DFT results

1. Ga₆TeSe₅, V_Ga× (next to 1 Ga, 2 Se and 1 Te) in a sheet, 36-site supercell, all Δμ = 0 relative to the elemental phases: MACE-MPA-0 (machine-learned potential) E_form 1.84 eV
2. BiSbSeTe₂ [Cm, No. 8], Biᵢ×, 30-site supercell, all Δμ = 0 relative to the elemental phases: PBE+D3(BJ) E_form 1.93 eV
3. Fe (iron) [I4/mmm, No. 139], Hᵢ×, 32-site supercell, all Δμ = 0 relative to the elemental phases: DFT (PBE) E_form 0.19 eV
4. Sn₂Si₄C₃Ge₃ [P3m1, No. 156], V_Si× (site 2 of 4), 36-site supercell, all Δμ = 0 relative to the elemental phases: SCAN (remark: doubtful: it includes the strain energy of another functional's geometry) E_form 2.00 eV
5. Mg₂ZnO₃ [P-3m1, No. 164], V_Mg× (site 1 of 3), 48-site supercell, all Δμ = 0 relative to the elemental phases: DFT (PBEsol) E_form 8.31 eV
6. GeSiO4 [Cmmm], neutral Ge vacancy, 24-atom cell, from the pure elements: DFT (r2SCAN) (remark: doubtful: it includes the strain energy of another functional's geometry) E_form 11.63 eV
7. Ti₂P [P-62m, No. 189], V_Ti× (11-fold site), 27-atom supercell, P-rich conditions: DFT (PBEsol) (remark: doubtful: it includes the strain energy of another functional's geometry) E_form 0.85 eV
8. ScAl₂N₃ [P-3m1, No. 164], Hᵢ×, 36-site supercell, all Δμ = 0 relative to the elemental phases: PET-OMat-S (machine-learned potential) E_form 1.45 eV